DFT results

the (010) InAl3As4 surface (Cm) (8.2 Å slab) was studied in LDA, where its electron affinity equals 4.23 eV. Within HSE06, the (010) monoclinic hafnium(IV) oxide surface (P21/c) (10.3 Å slab) is found to have an electron affinity of 1.67 eV. In experiments on HfO2 (phase not stated), the electron affinity is 2.7 eV. the (10-10) hexagonal lithium iodate surface (14.0 Å slab) was studied in WC, where its electron affinity equals 3.25 eV. Within PBEsol, the (010) surface of Al5P2As3 (Cm) (4.0 Å film) is found to have an electron affinity of 3.82 eV. Within LDA, an ultrathin sheet of gallium monosulfide (P63mc) (2-layer) is found to have an electron affinity of 4.14 eV. Within LDA, the (11-20) CdZn4Se5 surface (R3m) (6.1 Å slab) is found to have an electron affinity of 3.97 eV. An ultrathin sheet of SnSSe (C2/m) (2-layer) was studied in HSE06@PBE, where its electron affinity equals 5.09 eV. the (11-20) MgZn2Se3 surface (P3m1) (4.1 Å slab) was studied in HSE06, where its electron affinity equals 3.04 eV.